First-principles data

monoclinic CuRbF4 (P21/c, No. 14); r²SCAN shifted to the HSE06 gap; long-wavelength refractive index 1.83; optical dielectric constant 3.36; RI at 589 nm 1.99; Δn (long-wavelength limit) 0.209; birefringence at a wavelength of 589 nm 0.345; Abbe value 5.8